Simulation summary

Compound & Case & Functional & Remark & Reaction barrier measured from the adsorbed reactant [eV] & Saddle-point energy with respect to the gaseous reactant [eV] \\
\hline
decomposition of adsorbed Rh(acac)3 to adsorbed Rh(acac)2 and adsorbed acetylacetonate on the rhodium (111) surface precovered with 10.2 silicon atoms per square nanometer & 1.57 nm² cell, acac: acetylacetonate & r²SCAN+rVV10//rev-vdW-DF2 & the same calculation in rev-vdW-DF2 missed its lab check on clean surfaces' barriers; the saddle is mainly another motion than the bond's breaking; the slab's lower magnetic state isn't used & 0.47 & -2.15 \\